Computed values

MgSiS4 (C2/m, monoclinic) was studied in r2SCAN, where its density equals 2.38 g/cm³, its energy above competing phases equals 92 meV/atom and its cohesive energy equals 3.90 eV/atom.
Within r2SCAN, Na2Sn2O3 (I2_13, cubic) is found to have a density of 4.76 g/cm³, an energy above competing phases of 131 meV/atom and a cohesive energy of 3.97 eV/atom.
ScPtGe (Pnma, orthorhombic) was studied in r2SCAN, where its density equals 9.97 g/cm³, its cohesive energy equals 5.68 eV/atom and its states at Fermi level equals 0.366 per eV per atom.
dilithium tetrafluoroberyllate (R-3, rhombohedral) was studied in r2SCAN, where its density equals 2.19 g/cm³, its energy above competing phases equals -8 meV/atom and its cohesive energy equals 4.83 eV/atom.
Within r2SCAN+rVV10, CaIn2Te4 (Cccm, orthorhombic) is found to have a density of 5.46 g/cm³, an energy above competing phases of 29 meV/atom and a cohesive energy of 3.32 eV/atom.
thorium monoarsenide (P6_3/mmc, hexagonal) was studied in r2SCAN, where its density equals 9.06 g/cm³, its cohesive energy equals 5.80 eV/atom and its states at Fermi level equals 0.547 per eV per atom.
KPd6B2 (P-31m, trigonal) was studied in r2SCAN, where its density equals 6.56 g/cm³, its energy above competing phases equals 164 meV/atom, its cohesive energy equals 4.28 eV/atom and its states at Fermi level equals 0.30 per eV per atom.
Within r2SCAN+rVV10, manganese(III) bromide (P-31m, trigonal) is found to have a density of 4.53 g/cm³, an energy above competing phases of 29 meV/atom, a cohesive energy of 2.89 eV/atom and a states at Fermi level of 0.96 per eV per atom.
Within r2SCAN, Na2CaB2O5 (C2) is found to have a density of 2.48 g/cm³, an energy above competing phases of 153 meV/atom and a cohesive energy of 5.57 eV/atom.
BaCa(O2)2 (C2/m) was studied in r2SCAN+rVV10, where its density equals 4.76 g/cm³, its energy above competing phases equals 64 meV/atom and its cohesive energy equals 4.77 eV/atom.
Within r2SCAN+rVV10, tetragonal thallium indium selenide (I4/mcm, tetragonal) is found to have a density of 7.11 g/cm³, an energy above competing phases of -41 meV/atom and a cohesive energy of 3.27 eV/atom. In the lab, it shows a density of 7.18 g/cm³ (tetragonal, single crystal, 293 K).
Within r2SCAN+rVV10, BaZnTh2N4 (R-3m, rhombohedral) is found to have a density of 7.36 g/cm³, a cohesive energy of 5.54 eV/atom and a states at Fermi level of 0.526 per eV per atom.